crystal; space group; case; method; HSE06 depth of the valence band maximum below the vacuum level [eV]; electron affinity (EA) from the HSE06 hybrid functional [eV]
GeSi₂O₆; C2; (001) facet, against: CdTe; HSE06, as a correction to r2SCAN+rVV10; 9.75; 2.94